1. Hf2ZrS3Te3 in P3m1: HSE06 calculated band gap 0.00 eV